DFT results

compound & space group & system & functional & remark & result \\
\hline
hydrogenated amorphous silicon carbide (SiC:H) with 42% H (modelled as Si40C44H60) & - & reaction Si-H + H2O → Si-OH + H2 of one molecule with one Si-H bond, mean over 3 typical bonds & rev-vdW-DF2 on r2SCAN+rVV10 geometries & barely checked against measurements; the glass is a bond-switching model; probably about 0.2 eV too low, to judge by coupled cluster on molecules & transition-state energy (relative to the free gas and the empty glass) 2.04 eV; activation barrier (from the molecule's lowest state beside the bond) 2.24 eV \\
the reaction Ru(cyclo[C(CH2)CHCHCHCH])* → Ru* + cyclo[C(CH2)CHCHCHCH]* on Ru(0001) & - & - & harmonic transition-state theory on rev-vdW-DF2 & this method missed its lab check on barriers; DFT didn't follow the whole path & log10 of the forward rate constant in s⁻¹ (200 °C) 8.4; log10 of the forward rate constant in s⁻¹ (300 °C) 9.2; log10 of the forward rate constant in s⁻¹ (400 °C) 9.7; log10 of the backward rate constant in s⁻¹ (300 °C, per site at unit coverages) 5.0 \\
MoOBr$_3$ adsorbed on the Mo (110) facet & - & - & detailed balance with unit sticking on rev-vdW-DF2 & this method missed its lab check on binding energies & log10 of the desorption rate constant in s⁻¹ (200 °C) -43.2; log10 of the desorption rate constant in s⁻¹ (300 °C) -32.4; log10 of the desorption rate constant in s⁻¹ (400 °C) -24.8 \\
dissociative electron ionisation of an isolated Fe(CO)$_2$(NO)$_2$ molecule into Fe(CO)(NO)$_2$⁺, neutral CO and 2 outgoing electrons & - & - & ωB97M-V//ωB97X-D3(BJ) & not checked against measurements; spin-contaminated & thermochemical threshold energy at 0 K 8.57 eV \\
Si(100)-2×1:H, with a single H on every dimer atom & - & tricarbonyl(trimethylenemethane)ruthenium adsorbed, surface cell area 1.18 nm² & r2SCAN+rVV10 & not checked against measurements & molecular adsorption energy (negative if bound) -0.39 eV \\
gas-phase dissociative ionization e⁻ + MeSO3H → SO2(OH) + CH3⁺ + 2 e⁻ & - & parent molecule: methanesulfonic acid & B2GP-PLYP-D3(BJ)//ωB97X-D3(BJ) & not checked against measurements & thermochemical threshold energy at 0 K 12.97 eV \\
rhombohedral NbLiO$_3$ & R3c & LiNbO$_3$-type phase, compressed in the [10$\bar{1}$0] direction under uniaxial stress conditions & r2SCAN & past the peak, where the crystal may have given way; past the first instability in r2SCAN & true compressive stress (at 22.5% compressive strain) 49.5 GPa \\
Hf-substituted anatase TiO$_2$ (1 Hf on Ti sites per 8 formula units) & - & stress-free, space group P-42m, the ideal anatase cell's axes a ≤ b, single domain at 0 K and fixed strain & PBEsol & the same calculation in r2SCAN+rVV10 missed its lab check & permittivity between fields of ±1 MV/cm (along b) 76.4; polarization induced by 1 MV/cm (along b) 6.67 μC/cm²; energy density stored at 1 MV/cm (along b) 3.15 J/cm³ \\
isolated neutral F–Ne atom pair & - & lowest electronic state found, unrestricted calculation & scalar-relativistic r2SCAN & - & net number of unpaired spins (0.3 Å apart) 5; net number of unpaired spins (0.35 Å apart) 5; net number of unpaired spins (0.4 Å apart) 3; net number of unpaired spins (0.45 Å apart) 1; net number of unpaired spins (0.5 Å apart) 1; net number of unpaired spins (0.6 Å apart) 1 \\
uncovered (111) face of iridium & - & C atom (bonded to 3 H and Pt; C-Pt 2.03 Å; one of 2 alike) of intact adsorbed Pt(MeCp)Me3, θ = 0.98 nm⁻² & r2SCAN ΔSCF on r2SCAN+rVV10 geometries & not checked against measurements & initial-state part of the C 1s shift (relative to C bonded to 3 H and Pt in gaseous Pt(MeCp)Me3, after adding the adsorbate-free surface's work function) 2.70 eV \\
ordinary Zn-O bond in the near-interface region of a-SiO$_2$ on a-InGaZnO$_4$, model 2 & - & 0.1 Å into the amorphous SiO2 from interface 1, total charge 0, reaction: Zn-O + HF → Zn-F + H-O & RPBE & one path at one site in one model; may include a change elsewhere in the stack; not checked against measurements & energy of the initial state relative to the neutral site alone and HF in the gas 0.69 eV; energy of the transition state relative to the neutral site alone and HF in the gas 1.13 eV; energy of the final state relative to the neutral site alone and HF in the gas 0.18 eV \\
amorphous mixed oxide of indium, gallium and zinc in the atomic proportions 1:1:4 & - & In atom (with a share of the trapped electrons; neighbours O at 2.17, 2.19, 2.20 and 2.42 Å; nearest metal Ga at 3.16 Å; 1.92 Å from the defect) at an O vacancy (charge 0; the missing O was bonded to 1 In, 1 Ga and 1 Zn; nearest metals In at 1.9 Å, Zn at 2.0 Å, Ga at 2.0 Å, Zn at 3.2 Å and Zn at 3.3 Å) & HSE06 ΔSCF on r2SCAN geometries & not checked against measurements; a learned potential made the glass; it may ionize in a larger cell & core-level In 3d binding-energy shift (relative to its element's mean in the defect-free film) -0.99 eV \\